First-principles data

With LAK, we obtain for the (100) surface of Rb2AgAuH6 [I4/mmm] (8.7 Å film) an E_vac − E_CBM of 2.0 eV.